Simulation summary

formula	space group	system	method	remark	result
ScPtSn	-	(110) film, approximately 9 Å thick, with Au on the outermost Pt sites	rMS-RPBEl	-	vacuum work function 4.1 eV
diamond cubic elemental silicon(311)	-	H-passivated thin film, t = 9.8 Å	MACE-MPA-0 (machine-learned potential)	-	surface formation energy with respect to the bulk and H2 molecules 0.334 J m-2
Cu2ZnSnS4	I-42m	Se substituting for Zn, 1 in 4	DFT (r2SCAN)	-	substitution energy E_sub 3.7 eV
Zn6S5Se	P31m, No. 157	-	rev-vdW-DF2	-	theoretical widest DOS gap near the Fermi level EF 1.915 eV; theoretical occupied-unoccupied gap 1.915 eV
Sr2Al3	Cmcm	-	hybrid DFT (HSE06)	-	theoretical VBM–CBM gap 0.0 eV
InGa2AlP4	Amm2, No. 38	neutral antisite Al on the In sublattice (site 1 of 2), relative to the pure elements, supercell of 32 atoms	hybrid DFT (HSE06)	doubtful: it includes the strain energy of another functional's geometry	defect formation energy -0.9 eV
GeSi11	P31m, No. 157	neutral antisite Ge on the Si sublattice (site 4 of 5), 36-site supercell, μ_Si at the Si-rich limit	DFT-PBEsol	-	defect formation energy -0.1 eV
Ti6Ir7Al16	Fm-3m, No. 225	substitutional As on the Al site (13-fold site), 1/16 substitution	AM05	doubtful: it includes the strain energy of another functional's geometry	substitution energy E_sub 1.2 eV
MnFe5Co2Ni2	P4mm, No. 99	-	DFT-PBEsol	doubtful	formation enthalpy 0.0 eV/atom
Pd6Cu5Ge(010)	Cmmm, No. 65	12.6 Å thin film	DFT-PBEsol	-	vacuum work function 4.9 eV
Na2LaYTe3S	Pm, No. 6	-	PET-OMat-S (machine-learned potential)	-	formation enthalpy -1.5 eV/atom
stannite copper cadmium germanium selenide	I-42m, No. 121	-	DFT (LDA)	-	formation enthalpy -0.3 eV/atom
Pd5InGe	P4/mmm, No. 123	neutral antisite Pd on the In sublattice, 28-site supercell	r2SCAN-L	-	DOS near EF (about ±0.4 eV) 0.468 states/eV per atom
V2Ni8AlGa	P-1, No. 2	-	DFT (r2SCAN)	-	theoretical VBM–CBM gap 0.0 eV
Rh5Zn4Si(110)	P4/mmm, No. 123	8.3 Å thin film	r2SCAN+SOC	-	theoretical VBM–CBM gap 0.0 eV
Ta2N	P-31m	Sb substituting for Ta, 1 in 18	rev-vdW-DF2	-	DOS near EF (about ±0.4 eV) 0.396 states/eV per atom
Rb2Li2ZnCdSe4	C222, No. 21	-	PET-OMAD-S (machine-learned potential)	-	Hill shear modulus 14.87 GPa; E_VRH 37.34 GPa; ω_max(Γ) of the simulation cell 366.5 1/cm; E_mix (ref. RbLiZnSe2 and RbLiCdSe2, both I-4m2) -2.849 meV per atom; ν (Hill average) 0.255; polycrystalline longitudinal sound velocity 3.157 km/s
RuIrCo2Zn12	Fmm2, No. 42	-	DFT (r2SCAN)	-	mean interatomic distance between ruthenium and its 12 nearest neighbouring atoms 2.648 Å
CdZn2O3	Pm, No. 6	neutral Cd-site vacancy (site 1 of 2), relative to the pure elements, supercell of 24 atoms	DFT-PBEsol	-	defect formation energy 4.6 eV
TaTiSi2	-	(11-20) film, slab thickness ca. 7 Å, Miller indices {110} in the underlying cubic lattice, Ge substitution at the outermost Si positions	vdW-DF-cx	-	DOS near EF (about ±0.2 eV) 0.799 states/eV per atom; electron spin polarization in an energy window around EF 7.97 %; max. atomic spin moment ms 0.196 Bohr magnetons
LaInPo2	Amm2, No. 38	-	HISS+SOC	-	theoretical VBM–CBM gap 0.3 eV
ScHfIr2	P4/mmm	(110) surface, 8.8 Å film	HISS	-	theoretical VBM–CBM gap 0.0 eV
strontium dialuminate (SrAl4O7)	C2/c, No. 15	substitutional Hf on the Sr site, 1/4 substitution	DFT (r2SCAN)	doubtful: two programs disagree under PBEsol	substitution energy E_sub 5.5 eV
Rb2AuCuTe2	C2/m, No. 12	-	DFT (r2SCAN)	-	directional harmonic mean hole mass ⟨1/mh*⟩⁻¹ 0.397 mₑ